amorphous InGaZnO4 with 6.9 OH groups/nm², C atom (in a molecule with no bond to the surface; bonded to O and Co; one of 2 alike) of intact adsorbed CoCp(CO)2, coverage 0.86 per nm² by r2SCAN on r2SCAN+rVV10 geometries (remark: one small patch, and a learned potential made the glass; the surface is metastable, as it has a lower form; less sure, as electrons probably drifted into a level that the hole pulls down) → final-state Bader charge of C, including the core-hole charge 0.39 e, Bader electrons gained by the adsorbate upon core-hole creation (overestimates the charge transfer) 0.10
reaction Ru(EtCp)(dmpd)* → Ru(dmpd)* + (EtCp)* on Ru(10-15) precovered with 5.9 O per nm², 1.69 nm² cell, dmpd: 2,4-dimethylpentadienyl by optB88-vdW//rev-vdW-DF2 (remark: the same calculation in rev-vdW-DF2 missed its lab check on clean surfaces' barriers; the barrier may be far too high, as the path may not begin at the reactant's lowest pose; the layer rearranges into a higher form than its reference, and a lower one may exist; the search may have missed a lower arrangement of the layer; the clean surface's value is doubtful) → coverage-induced shift of the transition-state energy from its clean-surface value, both relative to the gas phase 3.13 eV
the first intermediate in the aqueous cleavage of the Si-Ge bond of Si(GeH3)(OH)2-GeH3 (a cluster model of SiGe) by HF, 2 further explicit waters, etchant at 1 mol/L, associative path; at this point: adduct by ωB97M-V/SMD//B3LYP-D4 → Wiberg bond index of the Si–Ge bond to the leaving group 0.89, central Si atomic charge (IAO) 1.23 e, charge of the departing Ge atom in the intrinsic atomic orbital basis 0.13 e, Wiberg bond index of the newly formed Si–F bond 0.42
α-Al2O3, substitutional Si on the Al site adjacent to substitutional C on the O site, charge +2, spin 1/2, about C1 symmetry, nucleus: C with 1 O at 1.53 Å, 1 Si at 1.87 Å and 2 Al at 2.07 to 2.09 Å, part of the defect and with the most spin by HSE06 hybrid DFT → smallest-magnitude principal component of the carbon-13 HFC tensor -0.34 MHz, principal ¹³C hyperfine coupling constant of intermediate magnitude 2.41 MHz, ¹³C hyperfine tensor eigenvalue with the largest absolute value 215 MHz, core polarisation term of the ¹³C isotropic HFCC -80.8 MHz
silanol-terminated SiO2(101) in the α-cristobalite structure, αOH = 4.9 OH/nm² (single silanols only), reaction O-V(C5H5)* + H2O → O-V(OH)* + CpH (co-reactant's ligand exchange; following O-H* + VCp2 → O-V(C5H5)* + CpH; the grafted V is bonded to one O and one OH of the surface), 1.63 nm² cell by transition-state theory on HSE06-D3(BJ)//r2SCAN+rVV10 (remark: r2SCAN+rVV10 missed its lab check on barriers; a lower path may exist; the products lie above the transition state) → base-10 logarithm of the per-site rate (s⁻¹, per free site) of barrier crossing from the gas at 1 Torr and 100 °C -4.4, base-10 logarithm of the per-site rate (s⁻¹, per free site) of barrier crossing from the gas at 1 Torr and 200 °C -3.2, base-10 logarithm of the per-site rate (s⁻¹, per free site) of barrier crossing from the gas at 1 Torr and 300 °C -2.4, base-10 logarithm of the per-site rate (s⁻¹, per free site) of barrier crossing from the gas at 1 Torr and 400 °C -1.8, log10 of the rate coefficient in s⁻¹ for crossing the barrier out of the adsorbed state at 100 °C -3.7, log10 of the rate coefficient in s⁻¹ for crossing the barrier out of the adsorbed state at 200 °C -0.4
BN [F-43m], Cr on B's site, charge +1, spin 1, about Td symmetry, nucleus: B with 4 N at 1.55 to 1.57 Å, 4.44 Å from the atom with the most spin, mean of 12 alike by PBEsol on HSE06 geometries → a_iso(¹¹B) 0.18 MHz, dipolar hyperfine coupling T of ¹¹B (A∥ = a_iso + 2T) 0.28 MHz, nuclear quadrupole coupling constant of ¹¹B -0.16 MHz, N↑ − N↓ in the atom's Voronoi cell 0.000 electrons
Au at an Ta site in a-TaB2, mean over sites by r2SCAN meta-GGA (remark: a learned potential made the glass) → Bader charge of Au -0.44 e, VB(Au) 17.2 Å3, magnetic moment of the gold atom, m(Au) 0 μ_B, NN distance around Au 2.18 Å
RuAl [Pm-3m, No. 221], Cr impurity, rich limits set by the pure elements or spontaneous vacancies, ignoring other compounds by r2SCAN meta-GGA (remark: this method missed its lab check; this route is in doubt) → equilibrium activation energy Q for diffusion via Ru vacancies in the Ru-rich limit, measured from its lowest-energy site 4.59 eV, equilibrium activation energy Q for diffusion via Al vacancies in the Ru-rich limit, measured from its lowest-energy site 6.00 eV, equilibrium activation energy Q for diffusion via Ru vacancies in the Al-rich limit, measured from its lowest-energy site 2.46 eV, equilibrium activation energy Q for diffusion via Al vacancies in the Al-rich limit, measured from its lowest-energy site 9.56 eV
hexagonal La2O3 [P-3m1], Bi on La's site, net spin 0 μB at charge 0 and 1 μB at charge -1, in a metastable form at charge 0 by HSE06 hybrid DFT (remark: one charge is never the lowest (negative U); such energies were too low in their lab check) → vertical excitation energy from the defect level to the CBM, initial charge state -1 2.66 eV
SiH2I2 on Co/Si-terminated CoSi(100) in the presence of preadsorbed CO (3.4 × 10¹⁴ cm⁻²), 1.17 nm² cell by rev-vdW-DF2 (remark: an adsorbed state may be short-lived) → sum of net atomic Bader charges over the adsorbate -0.04 e, ΔΦ (after minus before adsorption) -0.04 eV, highest harmonic wavenumber of the adsorbate 2114 1/cm
bixbyite In2O3 [Ia-3], F on O's site next to a vacancy of In, on the In site with 6 O neighbours at a mean 2.19 Å, net spin 2 μB at charge +2 and 1 μB at charge +1 by HSE06 hybrid DFT (remark: the same atoms are lower as another defect; the carrier changes its orbital on the way; such barriers missed their lab check, and real ones can be far lower) → classical barrier to electron trapping by the defect in charge state +2, from configuration-coordinate curves 0.19 eV, Marcus barrier for conduction-band electron capture by the +2 charge state 0.26 eV
Ta [Im-3m], randomly placed Ti atoms on Ta sites, 25.0 per 100 lattice sites by DFT (PBEsol) → Fermi-level DOS per atom 1.6 states/(eV atom)
reaction [Ce(H2O)8]³⁺ + H2P2O7²⁻ ⇌ [Ce(H2P2O7)(H2O)7]⁺ + H2O in aqueous solution, ligand, in any protonation state: pyrophosphate by LC-ωPBE-D3(BJ)/SMD//B3LYP-D4 with no outer waters (remark: the same calculation in ωB97M-V/SMD missed its lab check; the method's mean absolute error on like measurements is 10.4 log units) → log10 of the stability constant at 25 °C 13.7
amorphous gallium zinc oxide with an atomic Ga:Zn ratio of 1:2, Zn atom (bonded to 4 O at 1.93 to 2.04 Å) (the lower in coupling of 2 such), defect-free, quenched sample 4 by r2SCAN with semicore states (remark: such values missed their lab check; a learned potential made the glass) → ⁶⁷Zn NMR quadrupolar coupling parameter C_Q -14.9 MHz
diffusion of the interstitial H along the coincidence interface of tetragonal MoSi2(110) with Ta-terminated WC-type TaN(0001), matched at 4:9 surface cells, rotated by 0.1°, TaN strained by 2.8% and 2.5% by DFT (PBEsol) (remark: the same calculation in r2SCAN missed its lab check; an idealized interface) → energy of the defect at the boundary minus that of the same defect in bulk MoSi2 -1.00 eV
gas-phase dissociative electron attachment e⁻ + BMe2(dmae) → BMe2 + dmae⁻, dmae: 2-dimethylaminoethoxo by PBE0-D3(BJ)//ωB97X-D3(BJ) (remark: not checked against measurements) → thermodynamic energy threshold E_thr at 0 K 4.03 eV